DFT results

Task: estimate the DFT (r2SCAN) result for Fe8Pt7Sb [Fmmm, #69] (close pair).
Answer: d_min(Sb–Sb) 3.045 Å